Computed values

Within r²SCAN, Th2Pd3Ge4 (space group #63) (element: Ge) is found to have a field gradient Vzz at Ge of 9.65 10²¹ V/m², an asymmetry η of the gradient at Ge of 0.06, a quadrupole coupling of ⁷³Ge of 45.72 MHz and a frequency of ⁷³Ge's highest NQR line of 7.62 MHz.